Sn2Mg2As3P (#5), interstitial Pd (Pd_i) by r2SCAN+rVV10 -> binding energy of one added Pd atom -0.48 eV, volume that one added Pd atom takes up 8.3 Å³, change of the cell's net moment with one Pd atom added 0.00 μB